compound  space group  case  functional  remark  result
am-SiO2 with a surface F concentration of 4.1 at./nm²  -  N atom (bonded to 2 C and Hf; N-C 1.44 to 1.46 Å, N-Hf 2.03 Å) of intact adsorbed HfCp(NMe2)3, areal coverage of 0.69 per square nanometer  r2SCAN+rVV10  one small patch, and a learned potential made the glass; the surface is metastable, as it has a lower form  perpendicular height above the outermost heavy atom of the adsorbate-free substrate 1.9 Å
antipolar o-Hf0.5Zr0.5O2 (001) film (Pbca, freestanding, 6 cation layers thick)  -  indexed on a 10.0 × 5.2 × 5.1 Å cell, Hf and Zr in alternate planes, bare, doped with 2 N for O and 1 O vacancy per 53 Å² cell, dopants in the outermost cation layer  r2SCAN+rVV10  not checked against measurements; includes a lasting rearrangement of the host  mean N–cation coordination number 4; mean distance from N to its bonded neighbours 2.145 Å; average Bader charge on the nitrogen atoms -1.69 e; nearest-neighbor N–N distance 5.09 Å; nearest oxygen vacancy–nitrogen distance 2.06 Å; avg. bond-vector change (far from dopants) 0.02 Å
Ge(100)-(2×1), with one F on each dimer atom  -  etch step (*Ge)GeF3 + Br(g) → *Ge• + GeBrF3(g) (Br• breaking the last Ge-Ge back bond; once the site has reacted with 2 F2), 1.28 nm² cell  r2SCAN+rVV10  this method missed its lab check on barriers; a barrierless path may exist; any barrier to the etchant's arrival is left out; its electronic state is in doubt; semilocal DFT tends to lower or remove radicals' barriers; the saddle covers only a later part of the step  ΔE‡ relative to the initial state 0.01 eV
SiH3SiH2* on Si-terminated TaSi2(10-12) precovered with 11.8 Si*/nm²  -  A = 1.53 nm²  rev-vdW-DF2  -  nearest-neighbour distance from adsorbate Si to surface Si 2.34 Å; longest intra-adsorbate Si-H bond length 1.50 Å; Si–Si bond distance in the adsorbate 2.35 Å
ordered GeSe0.25S0.75  P-1  Au_Ge, ordered alloy, host site 2i (neighbors: 2 × S, 1 × Se, ⟨d⟩ = 2.48 Å)  DD-RSH-CAM  -  shortest Au–S separation, defect charge +1 2.38 Å; Δr(Au) from the lattice site, q = +1 0.86 Å; shortest Au–S separation, defect charge 0 2.35 Å; Δr(Au) from the lattice site, q = 0 0.88 Å; shortest Au–S separation, defect charge -1 2.32 Å; Δr(Au) from the lattice site, q = -1 1.03 Å
alpha-Al2O3  R-3c  Si on Al's site next to Y on Al's site, charge 0, spin 1/2, about C3 symmetry, nucleus: O with 1 Si at 1.71 Å and 3 Al at 1.90 to 2.11 Å, 1.71 Å from the atom with the most spin, mean of 3 alike  HSE06  this charge is never the stable one; the sign means little, as η is near 1  oxygen-17 quadrupole coupling constant (QCC) -3.32 MHz; EFG asymmetry parameter η 0.91
amorphous Ga-Zn oxide (Ga:Zn = 2:1)  -  Ga atom (bonded to 5 O; to 4 O without the defect; 2.91 Å from the defect) at an O vacancy (charge +2; the missing O was bonded to 2 Ga and 1 Zn; nearest metals Zn at 2.2 Å, Ga at 2.9 Å, Ga at 3.4 Å, Ga at 3.4 Å and Zn at 3.4 Å)  r2SCAN  such values missed their lab check; a learned potential made the glass; includes a lasting rearrangement of the glass  gallium-71 quadrupolar coupling C_Q 23.9 MHz; EFG asymmetry parameter η 0.50
the reaction HCHO* → HCO* + H* on Rh(111) precovered with 1.9 (EtCp) per nm²  -  1.57 nm² cell  harmonic transition-state theory on RPBE//rev-vdW-DF2  any barrier to entering the layer is left out  base-10 logarithm of the reaction probability per incident gas molecule at 300 °C, if not blocked by the layer -4.4